DFT results

formula	space group	system	theory	remark	result
baddeleyite-type HfO2	-	Cr incorporated on the Hf sublattice, charge +2, spin 1, about C1 symmetry, nucleus: Cr with 6 O at 1.65 to 2.18 Å, part of the defect and with the most spin	r2SCAN on HSE06 geometries	transition-metal guests' couplings missed their lab check; a lower, rearranged state exists; the orbital term is left out, and may be large; in a test radical the isotropic part was over 25% off the all-electron value	axial ⁵³Cr hyperfine coupling b (A∥ = a + 2b) 12.5 MHz
NH3 adsorption on GaN(0001) covered by OH on 0.75 and H2O on 0.25 of the top Ga atoms	-	non-dissociative adsorption, θ = 0.95 nm⁻²	r2SCAN+rVV10	the slab has an unscreened polarization field; the surface is metastable, as it has a lower form; at best metastable, as a reacted form is lower in r2SCAN+rVV10	net Bader charge on the adsorbate 0.06 e; vacuum level shift on adsorption -0.25 eV
single Cu atom on freestanding GaSe monolayer with one Se vacancy in the top Se layer	-	-	RPBE on r2SCAN+rVV10 geometries	the same calculation in r2SCAN+rVV10 missed its lab check	binding energy (at its deepest site, against the free atom, positive if bound) 2.06 eV; energy relative to the free atom (at the transition state for passing through) -0.84 eV; energy relative to an adatom on the pristine sheet (at its deepest site) -1.61 eV; energy relative to an adatom on the pristine sheet (at the transition state for passing through) -0.39 eV
Rh	Fm-3m	one-dimensional strain normal to (111), laterally clamped	r2SCAN meta-GGA	run without spin, though a magnetic state lies lower at the highest stress	volume change (at 1.2% tensile strain) 1.2 %; volume change (at 3% tensile strain) 3.0 %; volume change (at 6% tensile strain) 6.0 %; volume change (at 9% tensile strain) 9.0 %